DFT results

DFT (r2SCAN) predicts that LiCaTa2O6F in Imma has a shear modulus μ of 95 GPa and a Young's modulus of 233 GPa.
DFT (r2SCAN) predicts that LiTbO₂ in Pnma has a shear modulus μ of 63 GPa and a Young's modulus of 161 GPa.
DFT (r2SCAN) predicts that SmAg₂Zn₃ in P6/mmm has a shear modulus μ of 41 GPa and a Young's modulus of 108 GPa.
DFT (r2SCAN) predicts that ZnO₂ in Pa3̄ has a shear modulus μ of 72 GPa and a Young's modulus of 188 GPa.
r²SCAN+rVV10 predicts that MgHg₂ZnSe₄ in I4̄ has a shear modulus μ of 17 GPa and a Young's modulus of 46 GPa.
DFT (r2SCAN) gives Sc₂GaTe in Cmcm a shear modulus μ of 43 GPa and a Young's modulus of 107 GPa.
r²SCAN+U predicts that AgFeV₂O₇ in P1̄ has a shear modulus μ of 37 GPa and a Young's modulus of 97 GPa.
DFT (r2SCAN) predicts that Ti₂GaAl in P4/mmm has a shear modulus μ of 80 GPa and a Young's modulus of 197 GPa.
DFT (r2SCAN) gives Y2ON in R-3m a shear modulus μ of 111 GPa and a Young's modulus of 272 GPa.
DFT (r2SCAN) gives InCrCl₆ in C2 a shear modulus μ of 8 GPa and a Young's modulus of 19 GPa.
DFT (r2SCAN) predicts that NbAu in Cmme has a shear modulus μ of 31 GPa and a Young's modulus of 87 GPa.
DFT (r2SCAN) predicts that Heusler Pd₂MnIn has a shear modulus μ of 34 GPa and a Young's modulus of 95 GPa.
DFT (r2SCAN) gives Y₂IrGa₃ in Cm a shear modulus μ of 46 GPa and a Young's modulus of 119 GPa.
DFT (r2SCAN) gives EuGaSn in P6₃/mmc a shear modulus μ of 33 GPa and a Young's modulus of 79 GPa.
DFT (r2SCAN) gives Ti₅Rh₆Cu in Immm a shear modulus μ of 65 GPa and a Young's modulus of 176 GPa.
r²SCAN+U predicts that CdCrIO₆ in P312 has a shear modulus μ of 56 GPa and a Young's modulus of 147 GPa.
DFT (r2SCAN) gives TaVC in P3m1 a shear modulus μ of 125 GPa and a Young's modulus of 322 GPa.
r²SCAN+rVV10 predicts that Ni₃CuBe₂ in P4/mmm has a shear modulus μ of 99 GPa and a Young's modulus of 255 GPa.
DFT (r2SCAN) predicts that MgNiP in Pnma has a shear modulus μ of 60 GPa and a Young's modulus of 156 GPa.
DFT (r2SCAN) predicts that SmMoO₄F in P2₁/c has a shear modulus μ of 36 GPa and a Young's modulus of 94 GPa.
r²SCAN+rVV10 predicts that Ba₃BiN in P6₃/mmc has a shear modulus μ of 17 GPa and a Young's modulus of 42 GPa.
r²SCAN+U gives olivine LiFeAsO4 in Pnma a shear modulus μ of 44 GPa and a Young's modulus of 114 GPa.
r²SCAN+U gives NiSnO₃ in R3̄ a shear modulus μ of 83 GPa and a Young's modulus of 216 GPa.
r²SCAN+rVV10 predicts that Hf₃Te₂ in I4/mmm has a shear modulus μ of 38 GPa and a Young's modulus of 94 GPa.